DFT results

Ag on Ti's site in amorphous Ru50Ti50, mean over sites | DFT (r2SCAN) (remark: not checked against measurements; a learned potential made the glass; only 1 site gave a value) | substitution energy (against bulk Ag and bulk Ti): 1.83 eV
aluminium nitride (AlN), Ge on the Al site, charge state +1 | HSE06 (partly with r2SCAN force constants) + T-matrix (remark: not checked against measurements; the defect's scattering is probably a little low; a charged defect's resonance can depend on the cell's size) | lowest resonant phonon-scattering frequency (sharp or broad, from the scattering phase shifts): 6.7 THz
Hf0.5Zr0.5O2 (polar orthorhombic, No. 29) doped with Al on 3.12% of cation sites and H on 1.56% of anion sites, no applied stress, random alloy modelled by one Zr16Hf15AlO63H SQS, single-domain, axis convention: 1 the longest axis, 3 parallel to P on the fluorite-referenced branch | r2SCAN+rVV10 (remark: not checked against measurements) | elastic constant C11: 379 GPa | elastic constant C22: 394 GPa | elastic constant C33: 380 GPa | elastic constant C23: 128 GPa | elastic constant C13: 112 GPa | elastic constant C12: 147 GPa
Si2CN4 (Aea2), Na on Si's site, with the pure elements as reservoirs | hybrid DFT (HSE06) (remark: not checked against measurements) | formation energy with Fermi level in mid gap: 6.17 eV | most stable charge with Fermi level in mid gap: -3 e | formation energy with Fermi level at valence band top (charge +3): 4.48 eV | formation energy with Fermi level at valence band top (charge 0): 7.99 eV | formation energy with Fermi level at valence band top (charge -1): 9.68 eV | formation energy with Fermi level at valence band top (charge -3): 14.84 eV
amorphous InGaZnO_x (In/Ga/Zn molar ratio 1/2/1), H that isn't a hydroxyl's at an O vacancy holding one H (charge 0; with one electron trapped on metals) | LAK on r2SCAN geometries (remark: not checked against measurements; a learned potential made the glass; such forms are almost never the stable ones; some sites may ionize in a larger cell; some sites have a separate and much higher structure than the next lower charge's) | isotropic ¹H hyperfine coupling (mean over the 3 sites where it's bonded to 1 In and 1 Zn): 47 MHz
a-In-Ga-O (cation ratio In:Ga = 3:1), O atom (bonded to 3 In and 1 Ga; 3.46 Å from the defect) at an O vacancy holding two H (charge +2; as one H on metal and a hydroxyl; the missing O was bonded to 3 In and 1 Ga; nearest metals Ga at 2.0 Å, In at 2.1 Å, In at 2.2 Å, In at 2.4 Å and In at 3.6 Å) | HSE06 on r2SCAN geometries (remark: such values missed their lab check; a learned potential made the glass) | quadrupole coupling C_Q of ¹⁷O: 2.73 MHz
bare monoclinic HfO2(-111), O atom (bonded to C; one of 3 alike) of intact adsorbed dicobalt hexacarbonyl tert-butylacetylene, coverage 0.76 per nm² | r2SCAN on r2SCAN+rVV10 geometries (remark: at best metastable, as a reacted form is lower; less sure, as electrons probably drifted into a level that the hole pulls down) | Bader charge of O (with the core hole, counting its charge): -0.74 e | adsorbate's gain of Bader electrons with the core hole (which overstates the charge transfer): 0.14
gas-phase ligand exchange Cu(dmap)2 + Zn(C2H5)2 → Cu(C2H5)(dmap) + Zn(C2H5)(dmap), dmap: 1-dimethylamino-2-propoxide | PW6B95-D3(BJ)//ωB97X-D3(BJ) (remark: not checked against measurements; the saddle lies below the separated products) | activation enthalpy at 298 K (from separated reactants, doublet path): -23.8 kJ/mol
tetragonal SrTiO3 (I4/mcm), Mn on Ti's site, charge -1, spin 2, about C1 symmetry, nucleus: O with 1 Ti at 1.88 Å, 1 Mn at 1.98 Å and 4 Sr at 2.67 to 2.83 Å, 1.98 Å from the atom with the most spin | DD-PBE0 on HSE06 geometries (remark: some of the distortion may be the host's own) | isotropic ¹⁷O hyperfine coupling a: -2.78 MHz | axial ¹⁷O hyperfine coupling b (A∥ = a + 2b): 0.48 MHz | quadrupole coupling eQVzz/h of ¹⁷O: -2.27 MHz | net spin on the atom (in its Voronoi cell): 0.023 electrons
antipolar Pbca phase of ZrO2 with Ga substituted on 6.25% of the cation sites and 1.56% of the O sites vacant for charge compensation, ε_xx = ε_yy = 0% referred to the polar phase's (111) plane, this phase's own lowest-energy orientation, one SQS realization, Zr30Ga2O63 | DFT (LDA) (remark: not checked against measurements) | energy relative to the polar Pca21 film: 2.1 meV per formula unit
regular Si-N bond near the interface of Si3N4 on the polar faces of Al0.25Ga0.75N, 1.1 Å into the amorphous Si3N4 from interface 2, the N face, (000-1), of Al0.25Ga0.75N against Si3N4, total charge 0, reaction: among the atoms of Si-N + a free H atom, a step that forms N-H | HISS (remark: one path at one site in one model; an end point may not be fully relaxed; the start is hardly a minimum; not checked against measurements) | energy of the initial state relative to the neutral site alone and a free H atom: -0.13 eV
initially clean Al(110) with 4.4 O atoms added per nm², recoil ejection of AlO from the surface, single trajectory, E_recoil = 11.85 eV, whole-group kick of AlO (shared ligands counted) outward along the normal, 1 Al-Al + 3 Al-O + 1 O-Al anchoring bonds, Al depth 0.94 Å below the highest atom, 0.90 nm² cell at 0 K | r2SCAN molecular dynamics | gain in potential energy (at 7.54 fs): 1.70 eV | gain in potential energy (at 16.08 fs): 4.50 eV | gain in potential energy (at 26.17 fs): 6.61 eV | gain in potential energy (at 40.06 fs): 7.34 eV | gain in potential energy (at 62.56 fs): 6.55 eV | gain in potential energy (at 83.57 fs): 7.98 eV
reaction Al(CH3CH(CH2)CH3)3* → Al(CH3CH(CH2)CH3)2* + CH3CH(CH2)CH3* on Al-terminated θ-CuAl2(001) | RPBE//rev-vdW-DF2 (remark: no saddle, as the path falls straight to the products; the reactant is unbound in this method, so this means little) | energy of the proposed path's top above the adsorbed reactant: 0.48 eV
Co at the Σ17 (410)[001] symmetric tilt grain boundary in fcc Cu, substituting for Cu, 3.79 solute atoms per nm² | PBEsol + Landauer transport (remark: the same calculation in r2SCAN missed its lab check on pure metals' clean boundaries; the functionals differ widely on the added resistance; what a magnetic solute adds depends strongly on the functional; may not be converged) | specific resistance added to the clean boundary's: 0.265 fΩ m² | specific resistance: 0.393 fΩ m² | mean electron reflection probability: 30.9 % | Landauer conductance per area: 0.7868 ×10¹⁵ S/m²
SiH(CH3)3(ads) → SiH(CH3)2(ads) + CH3(ads) on F-covered Mo(110), initial F coverage 10.7 atoms nm⁻², 1.12 nm² of surface per periodic cell | r2SCAN+rVV10//rev-vdW-DF2 (remark: the same calculation in rev-vdW-DF2 missed its lab check on clean surfaces' barriers; the layer has a lower arrangement that the search missed; the layer rearranges into a higher form than its reference, and a lower one may exist; only an estimate, as no saddle converged) | energy of the transition state relative to the gas-phase reactant: 0.07 eV
elementary step CH3C(CH)NH2* → CH3C(C)NH2* + H* at the Co/Si-terminated (110) surface of CoSi2 | RPBE//rev-vdW-DF2 | activation barrier from the adsorbed reactant: 1.12 eV
GaAlSb2 (P-4m2, No. 115), O interstitial, alloy with an ordered atomic arrangement | r2SCAN+rVV10 with HSE06 band edges (remark: a lower state may be missing; spin-orbit coupling matters here, and is left out) | transition level above valence band (0/-2): 0.74 eV | transition level below conduction band (0/-2): 0.35 eV
hydroxylated w-ZnO(0001) with a bridging OH coverage of 5.6 nm⁻², C atom (in C2H6Al; bonded to 3 H and Al; C-Al 1.96 Å) of reacted AlMe3 (split into C2H6Al (on O) and CH3 (on Zn)), θ = 0.92 nm⁻² | PBEsol ΔSCF on r2SCAN+rVV10 geometries (remark: its lab check passed, but had no case like this; the slab has an unscreened polarization field; the slab's own field lowers the top's lines by roughly 0.2 eV against the substrate's; other products may be lower) | core-level C 1s binding energy (from the vacuum level of the adsorbate-free surface, calibrated to one measured line): 286.58 eV
a-Ga-Zn-O (cation ratio Ga:Zn = 1:5), O atom (bonded to 1 Ga and 3 Zn; 3.87 Å from the defect) at an O vacancy holding one H (charge +1; as H on metal; the missing O was bonded to 4 Zn; nearest metals Zn at 1.9 Å, Zn at 2.0 Å, Zn at 2.0 Å, Zn at 2.4 Å and Zn at 3.1 Å) | DFT (r2SCAN) (remark: not checked against measurements; a learned potential made the glass; without the cell's charged background, about 0.2 eV higher per unit of positive charge; with the core hole its sign may differ) | initial-state O 1s binding-energy shift (relative to its element's mean in the defect-free film): 0.02 eV | initial-state O 1s binding-energy shift (relative to the same atom without the defect): -0.15 eV
amorphous Al2O3/amorphous InGaZnO4 heterostructure, Al atom (bonded to 5 O at 1.83 to 1.93 Å and 1 F at 2.08 Å; bonded to the added F; 1.2 Å into the amorphous Al2O3 from the interface) at W on Ga's site with added F (charge +2; at the interface) in a stack | r2SCAN ΔSCF on HSE06 geometries (remark: atoms' shifts narrowly missed their lab check; one small model of the interface; includes a wider rearrangement of the stack; atoms move off their sites; the frozen core made Al's shifts 12% off in test molecules) | core-level Al 2p binding-energy shift (relative to the mean line inside the amorphous Al2O3 without the defect): 0.53 eV
SH/H-terminated Ge(100)-(2×1) (one of each per dimer, all SH on the same side of the dimer row), band of the skeletal bend at Hf bonded to three N and S (mixed with the skeletal bend at N bonded to two C and Hf; torsion of CH3 bonded to N; one mode per cell) at the reacting site after the step S-H* + Hf(NMe2)4 → S-Hf(NMe2)3* + HNMe2, cell covering 1.3 square nanometres | DFT (PBEsol) (remark: not checked against measurements; the product may have lower forms) | infrared intensity (per cell, field normal to the surface): 7.3 km/mol
β-Ga2O3 (C2/m) with S on 1.11% of the O sites (6.3×10²⁰ cm⁻³), periodic array of neutral dopants, site beside 3 Ga (1 of them tetrahedral), at the undoped r2SCAN lattice, no spin-orbit coupling | TASK on r2SCAN geometries (remark: not checked against measurements) | theoretical mean energy of the S p level in the gap (above the valence band edge): 0.39 eV | theoretical bottom of the S p level in the gap (above the valence band edge): 0.25 eV | theoretical top of the S p level in the gap (above the valence band edge): 0.52 eV | filling of the S p level in the gap: 100 % | share on S of the S p level in the gap: 31 %
amorphous SiO2 surface with OH at an areal density of 4.1 nm⁻², surface O atom (bonded to H and Si, and to Zn of the adsorbate; donating an H bond to O; 1.2 Å below the adsorbate-free surface's top heavy atom) beside the adsorbed product of the step O-H* + O-ZnMe* → (O)2Zn* + CH4 (earlier: ZnMe2 binds at O-H and loses Me as CH4), θ = 0.69 nm⁻² | HSE06 ΔSCF on r2SCAN+rVV10 geometries (remark: its lab check passed, but had no case like this; one small patch, and a learned potential made the glass; the surface is metastable, as it has a lower form; the product may have lower forms) | core-level O 1s binding energy (from the vacuum level of the adsorbate-free surface, calibrated to one measured line): 538.64 eV | core-level O 1s binding-energy shift (relative to the substrate's own line): 0.47 eV
polar Pca2₁ phase of HfO2 with 6.25 cat.% La and compensating vacancies on 1.56% of O sites, film orientation (111), biaxial strain -1%, one Hf30La2O63 SQS, switching path: uniform, via tetragonal | r2SCAN+rVV10 (remark: this method missed its lab check; the tetragonal structure is distorted; real films switch at far lower fields) | intrinsic coercive field from the path's steepest slope (forward): 11.4 MV/cm | intrinsic coercive field from the path's steepest slope (backward): 10.6 MV/cm
N monomer on bare MgO(100) | r2SCAN+rVV10 | distance to the nearest Mg atom (at the easiest hop's saddle): 2.80 Å | height above the clean surface's outermost atom (at the easiest hop's saddle): 2.37 Å | Bader charge (at the easiest hop's saddle): -0.12 e | magnitude of its Hirshfeld spin moment (at the easiest hop's saddle): 2.75 μB
bare β-Ga2O3(010), surface Ga atom (bonded to 5 O; 1.7 Å below the adsorbate-free surface's top heavy atom) beside the adsorbed product of the step Hf(NMe2)4 → Hf(NMe2)3* + NMe2*, coverage 0.73 per nm² | r2SCAN on r2SCAN+rVV10 geometries (remark: the surface is metastable, as it has a lower form; the product may have lower forms) | Bader charge of Ga (ground state): 1.95 e | Bader charge of Ga (with the core hole, counting its charge): 2.32 e
rutile TiO2–HfO2 with (100) superlattice ordering, m = 7 and n = 1 cation layers, stress σ = 0, SG P2/m, parent rutile basis | DFT (LDA) (remark: the same calculation in r2SCAN+rVV10 missed its lab check; the rutile cell can't hold a distortion that may lower it; functionals disagree on whether it's polar; undoped rutile TiO2 comes out much too soft) | soft-mode frequency along a: 144 cm-1 | soft-mode frequency along b: 132 cm-1 | soft-mode frequency along c: 49 cm-1 | soft-mode share of the ionic permittivity along a: 0.50 | soft-mode share of the ionic permittivity along b: 0.76 | soft-mode share of the ionic permittivity along c: 0.20
gallium mononitride (GaN) (P63mc, No. 186), substitutional F on the N site at a mixed-type threading dislocation with b = a + c, Burgers vector b = 1/3⟨11-23⟩, ξ ∥ [0001], glide plane (1-100), most stable core structure found, defect spacing of 10.4 Å along the dislocation line | DFT (r2SCAN) (remark: not checked against measurements) | transition level above the bulk valence band (+2/0, at the core): 1.28 eV | transition level above the bulk valence band (+2/0, in the bulk): 2.10 eV
amorphous In-Ga-Zn oxide (In:Ga:Zn = 4:2:3), O atom (bonded to 3 In and 1 Zn; 3.10 Å from the defect) at an O vacancy with one H 3.7 Å away (charge -1; as H on metal; the missing O was bonded to 1 In, 1 Ga and 2 Zn; the metals nearest to the vacant site are Zn at 1.6 Å, In at 2.0 Å, In at 2.2 Å, Zn at 2.3 Å and Ga at 3.0 Å) | DFT (r2SCAN) (remark: such values missed their lab check; a learned potential made the glass; it may ionize in a larger cell; metals trap two of the electrons, and in HSE06 such forms are almost never as stable as charge +1) | quadrupole coupling C_Q of ¹⁷O: 2.73 MHz | field-gradient asymmetry η: 0.57
amorphous InGaZnO_x (In/Ga/Zn molar ratio 2/3/1), O atom (bonded to 1 In and 2 Ga at 1.84 to 2.07 Å), defect-free quenched configuration #7 | LAK on r2SCAN geometries (remark: such values missed their lab check; a learned potential made the glass) | quadrupole coupling C_Q of ¹⁷O: 5.30 MHz
iridium (Ir) (Fm-3m, No. 225), randomly distributed substitutional W on Ir sites, concentration of 12.0 per 100 host sites | DFT (PBEsol) | density: 22.3 g/cm³ | volume change from the perfect crystal with as many sites (uncertain by 0.5 points or more): 0.9 %
rutile SnO2 (P42/mnm), Ni on Sn's site, charge +1, spin 1/2, about C2v symmetry, nucleus: Sn with 6 O at 2.02 to 2.30 Å, 2.3 Å from the atom with the most spin, mean of 2 alike | DD-PBE0 on HSE06 geometries | net spin on the atom (in its Voronoi cell): -0.005 electrons